| crystal | space group | functional | remark | bulk modulus B0 [GPa] |
|---|---|---|---|---|
| ZrTi2Se3H3I3 | Cm | rVV10 | - | 43 |
| HgZnSeS | Cc | PET-OMAD-S (machine-learned potential) | - | 61 |
| SiGe₄C | P3m1 | DFT (PBEsol) | - | 88 |
| Al₅As₃Sb₂ | I-4m2 | PET-OMAD-S+D3(BJ) (machine-learned potential) | - | 64 |
| CsNaLi₂Te₂ | P4mm | PET-OMat-S (machine-learned potential) | - | 15 |
| Zn₃In₃AsP₂Te₃ | Cm | DFT (PBEsol) | - | 56 |
| Cs₂AuPbF₆ | Fm-3m | SevenNet-l3i5 (machine-learned potential) | - | 46 |
| Ni₄Ga₃Ge | P4/mmm | r2SCAN meta-GGA | - | 169 |
| Y2NiGe | Amm2 | PET-OMat-S (machine-learned potential) | - | 77 |
| MgZnPb₂Br₈ | C2/m | SevenNet-l3i5+D3(BJ) (machine-learned potential) | - | 17 |
| Sr3MgN | Pm-3m | DFT (PBEsol) | - | 36 |
| Ti₂MoS₅Se | P3m1 | rVV10 | - | 45 |
| MgAuIn | F-43m | PET-OMAD-S (machine-learned potential) | - | 66 |
| MgZn₂CdTe₄ | Pm | DFT (PBEsol) | - | 44 |
| Cd₃HgSSeTe₂ | Amm2 | PET-OMAD-S (machine-learned potential) | - | 46 |
| BaCdCuAs₂ | I-4m2 | DFT (PBEsol) | - | 58 |
| V₂SiSb₃ | P-4m2 | SevenNet-l3i5 (machine-learned potential) | - | 119 |
| CdSrICl₃ | R3m | DFT (PBEsol) | - | 10 |
| CdPb₅Se₆ | C2/m | DFT (PBEsol) | - | 55 |
| Zr₂Ge | I4/mcm | DFT (PBEsol) | - | 130 |
| Co₂Ir₂Sb₄TeSe₃ | P1 | PET-OMat-S (machine-learned potential) | - | 111 |
| Ge4SeTe3 | Cmmm | PET-MAD-S 1.6 (machine-learned potential) | - | 52 |
| Ba₃SrHf₂Se₄S₄ | P1 | DFT (PBEsol) | - | 31 |
| TiNb₂N₃ | P6₃/mmc | DFT (PBEsol) | - | 324 |
| Al4P3As | Amm2 | DFT (PBEsol) | - | 83 |
| CaCu₂ | Imma | MACE-MPA-0 (machine-learned potential) | - | 50 |
| Sc₂CrN₃ | I4/mmm | DFT (PBEsol) | not the ground state | 218 |
| Mn2NiPt9 | P-3m1 | MACE-MPA-0 (machine-learned potential) | - | 235 |
| YAgP | P-6m2 | HSE06 hybrid DFT | - | 97 |
| NbRuCu | P63/mmc | MACE-MPA-0 (machine-learned potential) | - | 233 |
| Ca₂Ge₂TeSe₃ | Pm | DFT (PBEsol) | - | 53 |
| LiCaYF₆ | P3 | HISS | - | 85 |